Crystal  Space group  Case  Theory  Remark  γ_surf [J m-2]
Sn₂Ni₃CuAu(010) surface  Cm  9.8 Å thick layer  hybrid DFT (HSE06)  doubtful: it includes the strain energy of another functional's geometry  1.10
Ni₅Ge(100) surface  C2/m  3.7 Å thick layer  DFT (r2SCAN)  -  2.33
PtMg₂SrSi(100) surface  I4mm  11.0 Å thick layer  SCAN+rVV10  doubtful: it includes the strain energy of another functional's geometry  1.24
LuYO₃(0001) surface  R3̄  5.0 Å thick layer  hybrid DFT (HSE06)  -  1.41
Au₅Pd₄(100) surface  I4/mmm  17.0 Å thick layer  SevenNet-l3i5 (machine-learned potential)  -  1.39
cesium tetrabromogallate (CsGaBr₄)  Pnma  (100) face, 12.2 Å thick layer  HSE12  doubtful: it includes the strain energy of another functional's geometry  0.05
Nb₈Ta₃(001) surface  C2/m  18.6 Å thick layer  SOGGA  doubtful: it includes the strain energy of another functional's geometry  2.88
RhCaSb₂(101) surface  P4/nmm  7.9 Å thick layer  r²SCAN+rVV10  doubtful: it includes the strain energy of another functional's geometry  0.73
PbBiO2F  P21/m  (010) surface, 7.7 Å film  DFT (PBEsol)  -  0.33
Pd8CuIn2  C2/m  (100) surface, 20.0 Å film  DFT (PBEsol)  -  1.56
CrTi₅N₆(010) surface  C2/m  4.4 Å thick layer  PET-OMat-S (machine-learned potential)  not the ground state  2.68
PtRu(112̄0) surface  R3̄m  4.1 Å thick layer  PET-OMat-S (machine-learned potential)  -  2.32
Al₂CuPt₃(110) surface  P4/mmm  6.0 Å thick layer  hybrid DFT (HSE06)  doubtful: it includes the strain energy of another functional's geometry  1.67
ruthenium (Ru)  R3̄m  (0001) face, 10.7 Å thick layer  HISS  doubtful: it includes the strain energy of another functional's geometry  2.95
anticotunnite lithium sulfide(010) surface  -  5.6 Å thick layer  DFT (PBEsol)  -  0.64
MnSe₂O₅(001) surface  C2/c  12.7 Å thick layer  DFT (LDA)  doubtful: it includes the strain energy of another functional's geometry  0.36